Calculated properties

## low-cristobalite SiO2(101) (single-silanol coverage: 4.9 nm⁻²), band of the bend of OH bonded to Si (the lower in wavenumber of 2 such; one mode per cell) at the reacting site before the step O-Hf(C5H5)(NMe2)2* → O-HfH(C5H5)(NMe2)* + MeN=CH2 (earlier: HfCp(NMe2)3 binds at O-H and loses NMe2 as HNMe2), in-plane cell area of 1.6 nm²
DFT (PBEsol) results
remark: not checked against measurements; rough, from few k-points
absolute IR intensity A per cell (E ∥ surface, both directions summed): 3.7 km/mol

## H-terminated Si(110) (apart from the reaction site), band of the Si-H stretch of SiH bonded to three Si (3 modes per cell) at the reacting site before the step SiHCl3(g) → SiHCl2* + Cl* (at two bonded surface atoms (bare Si and bare Si)), in-plane cell area of 1.3 nm²
DFT (PBEsol) results
remark: not checked against measurements; rough, from few k-points
absolute IR intensity A per cell (E ∥ surface, both directions summed): 190 km/mol

## β-Si3N4(0001) with 6.0 NH2/nm² and 6.0 NH/nm², band of the scissor of NH2 bonded to Si (one mode per cell) at the reacting site after the step N-MoCl4* + NH3 → N-MoCl3(NH2)* + HCl (earlier: MoCl5 binds at N-H and loses Cl as HCl; one surface proton had also moved), in-plane cell area of 1.5 nm²
rev-vdW-DF2 results
remark: not checked against measurements; the product may have lower forms
integrated IR absorption intensity per cell, polarised along the surface normal: 20 km/mol